DFT results

| Crystal | Space group | System | Functional | Remark | Result |
|---|---|---|---|---|---|
| CuPd2Zr | Pmmn | (001) surface, slab thickness = 9.7 Å | HLE17 | - | N(E) within ~0.2 eV of E_F 0.688 states/eV per atom |
| CuMoTi | P4/nmm | neutral Ti_Cu, supercell size: 24 atoms | vdW-DF3-opt1 | - | N(E) within ~0.4 eV of E_F 0.804 states/eV per atom |
| α-Cu3V2O8 | P-1 | Ag substituting for Cu (5-fold site), 1 in 6 | r2SCAN meta-GGA | - | total spin moment per cell 4 μ_B; largest single-site spin moment (m_max) 0.681 μ_B |
| NbScSi | P4/nmm | (100) surface, slab thickness = 9.6 Å | TASK | - | WF 3.29 eV |
| ordered Sc0.5Ga0.5N | R-3m | neutral V_Sc, 28-atom simulation cell, with respect to the elemental phases | BEEF-vdW | doubtful | formation energy E_f 8.05 eV |
| Heusler AlTiZr2 | - | (110) surface, slab thickness = 4.8 Å | TM | - | net spin moment 0.63 μ_B/atom |
| In2Sb4SnZn | I-42m | - | HSE06 hybrid DFT | - | computed E_g^dir 0.313 eV |
| GeLaTa | - | film, in (100) orientation,, around 8 Å in thickness, indices relative to the ordered structure's axes, outermost La exchanged for Y | HISS | doubtful: this k-mesh is coarse for a metal | WF 3.91 eV |
| Sr2SnO4 (strontium orthostannate) | P42/ncm | W_Sn, sublattice concentration 1/4 | r2SCAN meta-GGA | - | total spin moment per cell 2 μ_B; largest single-site spin moment (m_max) 1.023 μ_B |
| Au12InSb3 | Fmm2 | - | HSE06 hybrid DFT | doubtful: it includes the strain energy of another functional's geometry | alloy formation enthalpy from the Pmmn parent compounds Au3In and Au3Sb -6.391 meV per atom |
| Ag5La3Zn6 | C2/m | neutral Ag_La (17-fold site), supercell size: 28 atoms | MVS | - | N(E) within ~0.4 eV of E_F 0.526 states/eV per atom |
| InS6Ti3 | R-3 | neutral V_In, supercell size: 40 atoms | r²SCAN+D3(BJ) | doubtful: it relaxed to a cell whose proportions differ from the given one's by over 8% | N(E) within ~0.4 eV of E_F 0.431 states/eV per atom |
| Zr5Si3N | P63/mcm | Mo substituting for Zr (8-fold site), 1 in 20 | r2SCAN meta-GGA | - | lattice parameter a 7.893 Å; c lattice constant 5.571 Å; ⟨d_NN⟩ (dopant site, 8-fold coordination) 2.686 Å; ΔV_atom/V_atom -1.450 % |
| Ag10BaZn2 | P-1 | neutral V_Ag (site 5 of 6), supercell size: 26 atoms | r2SCAN meta-GGA | - | average outward breathing displacement of the defect's nearest neighbours -0.013 Å; largest displacement magnitude among host-lattice atoms 0.159 Å |
| In4N2PAs | P3m1 | neutral In vacancy (next to 3 N), 32-atom cell | r2SCAN meta-GGA | - | average outward breathing displacement of the defect's nearest neighbours 0.281 Å; largest displacement magnitude among host-lattice atoms 0.377 Å |
| N5Zr4 | I4/m | (100) surface, slab thickness = 10.8 Å | DFT (PBEsol) | - | N(E) within ~0.2 eV of E_F 0.156 states/eV per atom |
| ordered Cd0.5Hg0.5As2 | F222 | - | r²SCAN+D4 | doubtful: it includes the strain energy of another functional's geometry | alloy formation enthalpy from the I4122 parent compounds CdAs2 and HgAs2 6.196 meV per atom |
| PdSi2Y3Zn3 | P-62m | - | PET-OMat-S (machine-learned potential) | - | elastic stiffness constant C44 67.70 GPa; polycrystalline Poisson's ratio ν (Hill average) 0.255; v_L (polycrystal) 5.011 km s⁻¹; transverse elastic wave velocity in the polycrystal 2.873 km s⁻¹; θ_D from elastic constants 353.6 K |
| ZrNi2Si2 | Fmmm | - | r2SCAN meta-GGA | - | lattice parameter a 5.307 Å; lattice parameter b 5.304 Å; c lattice constant 9.637 Å; D_calc 6.484 g cm⁻³; mean distance to the closest neighbouring atom 2.381 Å; average bond length from Zr to its 16 closest atoms 2.975 Å |
| In3Ir | Pnma | (010) surface, slab thickness = 8.3 Å | PET-MAD-S 1.6 (machine-learned potential) | - | E_surf 0.92 J/m2 |
| Ag3La4Pd | P4/mmm | Pt_Ag (14-fold site), sublattice concentration 1/12 | AM05 | doubtful: it includes the strain energy of another functional's geometry | substitution energy E_sub -1.66 eV |
| MoO8Sr2W | I-4m2 | - | DFT (PBEsol) | - | effective mass of electrons 1.26 m_0 |
| Ir5La8Ni | I-4 | - | r²SCAN+rVV10 | - | N(E) within ~0.4 eV of E_F 0.527 states/eV per atom |
| Ge5Se3SnTe3 | Cm | neutral Se_Ge (site 5 of 5), 36-atom simulation cell, with respect to the elemental phases | DFT-LDA | doubtful | formation energy E_f 0.90 eV |
| AgAuZr4 | P4/mmm | (110) surface, slab thickness = 6.9 Å | HSE06 hybrid DFT | - | WF 3.74 eV |
| Ta12SnAu3 | Fm-3 | - | SG4 | - | volume per atom 17.6 A^3/atom |
| Sc4Zn3Al | R-3m | - | HSE06 hybrid DFT | - | N(E) within ~0.4 eV of E_F 0.501 states/eV per atom |
| AsCu3S4 | P-43m | Si_Cu, sublattice concentration 1/12 | r²SCAN+SOC | doubtful: it includes the strain energy of another functional's geometry | substitution energy E_sub -0.41 eV |
| Rh3Ta | P63/mmc | (0001) surface, slab thickness = 8.8 Å | r2SCAN meta-GGA | - | mean distance to the closest neighbouring atom 2.620 Å; film thickness measured between the outermost atomic centers 6.569 Å; min. internuclear distance 2.594 Å |
| chalcopyrite copper indium telluride | - | Ti_In, sublattice concentration 1/10 | r²SCAN+D3(BJ)-ATM | - | total spin moment per cell 1 μ_B; largest single-site spin moment (m_max) 0.965 μ_B |
| Br2Cl4Cs2Zr | C2/m | - | r2SCAN meta-GGA | doubtful | effective mass of electrons 2.43 m_0 |
| PtAuGa2 | Pmc21 | - | optPBE-vdW | - | E_f -0.43 eV/atom |